Calculations on N* on Ru(0001) precovered with 1.3 hfac/nm² (1.59 nm² cell, hfac: hexafluoroacetylacetonate) with optB88-vdW//rev-vdW-DF2 (remark: the same calculation in rev-vdW-DF2 missed its lab check on clean surfaces; the clean surface's cell may differ in width) yield a change in adsorption energy relative to the clean surface (positive = weaker binding) of -0.05 eV.